Calculated properties

| formula | space group | case | theory | remark | result |
|---|---|---|---|---|---|
| one Si atom on free-standing monolayer h-BN with a four-atom hole (one N and its three neighbours) whose 6 rim atoms each carry one H | - | at the landing position | rev-vdW-DF2 on r2SCAN+rVV10 geometries | - | net spin moment 2 μB |
| bilayer of BiTeCl (Te-Bi-Cl from the bottom) on BiTeCl (Cl-Bi-Te from the bottom) sliding from AcB CaB to AcB AbC stacking | - | stacking sequence read from the bottom up, capital letters denote anions | r2SCAN+rVV10 | not checked against measurements | lattice constant (fixed at the lone layer's) 4.247 Å; magnitude of the electrostatic potential step across a lone BiTeCl layer on this lattice 0.980 V; change in the electrostatic potential step (vacuum above minus below) 62.4 mV; switchable 2D polarization (half the magnitude of the change in the vertical dipole per area) 0.276 pC/m; interlayer binding energy 14.64 meV/Å²; sliding barrier 21.21 meV per unit cell |
| clean β-Si₃N₄(0001) slab | - | Ta atom (in C10H29N5Ta; bonded to 5 N, and to N of the surface) of reacted Ta(NMe2)5 (split into C8H23N4Ta (on N and Si), H (on N) and C2H6N (on Si)), at a coverage of 0.67/nm² | PBEsol ΔSCF on r2SCAN+rVV10 geometries | not checked against measurements; the surface is metastable, as it has a lower form; other products may be lower; less sure for a transition metal in a compound | core-level Ta 4f7/2 binding-energy shift (relative to Ta bonded to 5 N in gaseous Ta(NMe2)5) 1.95 eV |
| bixbyite In₂O₃ | Ia-3 | complex formed by an In-site vacancy and Sn at the In position, lowest-energy configuration for each charge state | r2SCAN | not checked against measurements | relaxation volume (charge -2, Fermi level at the valence band top) 3.0 Å³; relaxation volume (charge -2, Fermi level at the conduction band bottom) -7.8 Å³; slope of the formation energy with tensile biaxial strain in the (001) plane (charge -2, Fermi level at the valence band top, minimum over orientations) -41 meV/%; slope of the formation energy with tensile biaxial strain in the (001) plane (charge -2, Fermi level at the valence band top, maximum over orientations) -16 meV/%; slope of the formation energy with tensile strain under uniaxial stress along [110] (charge -2, Fermi level at the valence band top, minimum over orientations) -49 meV/%; slope of the formation energy with tensile strain under uniaxial stress along [110] (charge -2, Fermi level at the valence band top, maximum over orientations) 24 meV/% |
| Rh | Fm-3m | solute In on the (111) surface, unreconstructed, with the B step (close-packed, with a triangular microfacet), on the vicinal (332) surface with terraces 12.3 Å wide, one In per 8.0 Å of step, with In in place of a top-layer Rh atom in the terrace's middle | PBEsol | converged only to about 0.04 eV | change in the work function from the clean surface's -0.01 eV |
| monoclinic β polymorph of Ga₂O₃ (C2/m) with Ga-site Ta doping (site fraction 4.17%, dopant density 1.6×10²¹/cm³) | - | neutral dopants periodically arranged on Cs sites with 6-fold oxygen coordination, undoped lattice constants from r2SCAN, SOC omitted | r2SCAN | the same calculation in HSE06 missed its lab check | computed change in the band gap on doping (between the host-like band edges) 0.090 eV |
| Mo(C₆H₆)₂/O₃ process for Mo, Mo(C₆H₆)₂(g) + 8 O₃(g) → Mo(s) + 12 CO₂(g) + 6 H₂(g) | - | - | rev-vdW-DF2 | this method missed its lab check, putting depositions too far uphill | electronic reaction energy -59.11 eV; reaction free energy with each gas at 1 bar (200 °C) -65.29 eV; reaction free energy with each gas at 1 bar (300 °C) -66.45 eV; reaction free energy with each gas at 1 bar (400 °C) -67.61 eV |
| bare (110) face of InP | - | C atom (bonded to O and 2 C; one of 2 alike) of intact adsorbed acetylacetone (enol), at a coverage of 0.68/nm² | HSE06 ΔSCF on r2SCAN+rVV10 geometries | not checked against measurements; less sure, as electrons probably drifted into a level that the hole pulls down | core-level C 1s binding-energy shift (relative to C bonded to O and 2 C in gaseous Hacac, C-O 1.25 Å, C-C 1.43 to 1.50 Å) -0.82 eV |
| tetragonal rutile O₂Sn | - | Ru at the Sn position, charge 0, spin 1, about D2h symmetry, nucleus: Sn with 6 O at 2.05 to 2.10 Å, 3.7 Å from the atom with the most spin, mean of 4 alike | HSE06 | the isotropic part lacks core polarization | isotropic ¹¹⁹Sn hyperfine coupling a -21.5 MHz; axial ¹¹⁹Sn hyperfine coupling b (A∥ = a + 2b) -2.16 MHz |
| gaseous SbCl2(SMe) | - | name: dichloro(methanethiolato)antimony | binary-encounter-Bethe (BEB) theory on G0W0 levels//ωB97X-D3(BJ) | not checked against measurements | electron energy at the peak of the ionization cross section 64 eV |
| monoclinic HfO2 | P21/c | Ba on Hf's site, charge -1, spin 1/2, about C1 symmetry, nucleus: O with 1 O at 2.04 Å and 4 Hf at 2.12 to 2.75 Å, with the most spin | PBEsol on HSE06 geometries | this charge is never the stable one | isotropic ¹⁷O hyperfine coupling a -62.2 MHz; axial ¹⁷O hyperfine coupling b (A∥ = a + 2b) -75.0 MHz; quadrupole coupling eQVzz/h of ¹⁷O -6.21 MHz; net spin on the atom (in its Voronoi cell) 0.469 electrons |
| amorphous mixed oxide of indium, gallium and zinc in the atomic proportions 5:1:6 | - | O atom (neighbours Zn at 1.93 Å (which has 4 O), Zn at 2.10 Å (4 O), In at 2.13 Å (5 O), In at 2.42 Å (4 O); 3.05 Å from the defect) at an O vacancy with one H 2.5 Å away (charge -1; as H on metal; the missing O was bonded to 2 In and 2 Zn; the metals nearest to the vacant site are In at 1.6 Å, In at 1.9 Å, In at 2.5 Å, Zn at 2.5 Å and Zn at 2.8 Å) | HSE06 ΔSCF on r2SCAN geometries | not checked against measurements; a learned potential made the glass; it may ionize in a larger cell; metals trap two of the electrons, and in HSE06 such forms are almost never as stable as charge +1; includes a lasting rearrangement of the glass; without the cell's charged background, about 0.2 eV higher per unit of positive charge | core-level O 1s binding-energy shift (relative to its element's mean in the defect-free film) -0.53 eV |
| Mg on Ga's site with added H near the interface of Si3N4 on the polar faces of Al0.25Ga0.75N | - | 3.1 Å deep in Al₀.₂₅Ga₀.₇₅N, measured from interface 1, its cation face (0001) adjoining Si₃N₄ | r2SCAN | one site in one model; shallow levels aren't counted; its depth differs with its charge | stable charge across the gap of Al0.25Ga0.75N 0.00 e |
| AlN(0001) slab at 75 % F coverage, counted per top-layer Al | - | etch step *AlF2 + *N + HF(g) + H2O(g) → *AlF2-F + *N-H + H2O(g) (HF splitting its H-F bond over AlF2 and N, with H2O as the proton's relay), simulation cell of 1.00 nm² | r2SCAN+rVV10 | not checked against measurements; a barrierless path may exist; a higher saddle may lie on the way; a lower path may exist; other bonds change too; the polar slab has an unscreened field; the product isn't quite the equation's; the saddle covers only a later part of the step; the saddle covers only part of the step | reverse barrier (from the adsorbed products) 1.10 eV |
| ordered Hf₀.₅Zr₀.₅O₂ | Pc | complex formed by a H interstitial defect and W at the Hf position, total magnetization (μB): 1 for q = +2, 2 for q = +1, metastable minimum for q = +1 | HSE06 | the pair isn't bound at some charges; such energies were too low in their lab check | vertical emission energy if radiative (electron capture at charge +2) 1.38 eV; vertical photoionization energy (electron release from charge +1) 3.25 eV |
| NZr | Fm-3m | Cd diffusing by the vacancy mechanism, substitutional on the Zr site, paired with a Zr vacancy, chemical potentials limited by the elemental phases or spontaneous vacancy formation, competing compounds neglected | r2SCAN | this method missed its lab check; diffusion in real samples may be far faster | activation energy of diffusion with equilibrium vacancies (Zr-rich) 6.21 eV; activation energy of diffusion with equilibrium vacancies (N-rich) 3.99 eV |